First-principles data

Compound	Symmetry	Functional	Energy relative to the Pm-3m phase [meV/atom]
ordered Mg0.75Zn0.25O	No. 166	PET-OMat-S (machine-learned potential)	3.36